r²SCAN+rVV10 gives a C atom (bonded to H, C and N; one of 2 alike) of intact adsorbed 1,3-dimethylimidazol-2-ylidene on dried a-SiO2 with strained, exposed Si atoms and 1.4 free OH groups per nm² (adsorption density 0.69 nm⁻²) (remark: one small patch, and a learned potential made the glass; the surface is metastable, as it has a lower form) a bond distance R(C–H) of 1.08 Å, a C–C bond length of 1.36 Å, a bond distance R(C–N) of 1.37 Å and a vertical offset Δz from the highest non-H atom of the pre-adsorption surface of 2.2 Å.